Simulation summary

formula & symmetry & method & result & measured \\
\hline
Zn$_{9}$Sm & P6/mmm, #191 & r2SCAN+rVV10 & ρ$_{calc}$ 7.77 g cm⁻³; ΔE vs. competing phases 158 meV per atom; total density of states (TDOS) at E$_{F}$ 0.36 per eV per atom & - \\
Mn$_{2}$VAs & Fm-3m, #225 & DFT-PBE & shear modulus of elasticity 94 GPa; elastic modulus (E) 248 GPa & - \\
Ni$_{9}$Co$_{3}$Mn$_{2}$P$_{7}$ & P-6, #174 & DFT (r2SCAN) & V/N 11 Å³ per atom & - \\
Na2NiTiO4 & P2/c & r2SCAN+U & V/N 10 Å³ per atom & - \\
SmNaB$_{4}$O$_{8}$ & P2$_{1}$2$_{1}$2, #18 & r2SCAN+rVV10 & E$_{f}$ -2.8 eV atom⁻¹ & - \\
tetragonal NaBH$_{4}$ & P4$_{2}$/nmc, #137 & DFT (r2SCAN) & ρ$_{calc}$ 1.17 g cm⁻³; atomisation energy per atom 3.15 eV atom⁻¹ & NaBH4 (Fm-3m): density 1.07 g/cm³ \\
CuLiO$_{2}$ & P3m1, #156 & DFT (r2SCAN) & E$_{f}$ -1.2 eV atom⁻¹ & - \\
Co2FeO3F & C2/m & r2SCAN+U+rVV10 & ρ$_{calc}$ 5.23 g cm⁻³ & - \\
2H-WTe$_{2}$ & P6$_{3}$/mmc, #194 & r2SCAN+rVV10 & ρ$_{calc}$ 9.18 g cm⁻³; ΔE vs. competing phases 45 meV per atom; atomisation energy per atom 4.54 eV atom⁻¹ & WTe2 (Pmn21): density 9.4 g/cm³ \\
Ra$_{3}$As$_{2}$S$_{8}$ & P2$_{1}$/c, #14 & r2SCAN+rVV10 & ρ$_{calc}$ 4.93 g cm⁻³; ΔE vs. competing phases -40 meV per atom; atomisation energy per atom 4.05 eV atom⁻¹ & - \\
Pb2MgWO6 & Pnnm & DFT (r2SCAN) & ρ$_{calc}$ 9.38 g cm⁻³; atomisation energy per atom 5.32 eV atom⁻¹ & Pb2MgWO6 (C2221): density 9190 kg/m³ \\
PbAu$_{2}$Pd$_{4}$Ho & I4/mmm, #139 & vdW-DF3-opt2 & ρ$_{calc}$ 14.03 g cm⁻³; ΔE vs. competing phases 56 meV per atom; total density of states (TDOS) at E$_{F}$ 0.60 per eV per atom & - \\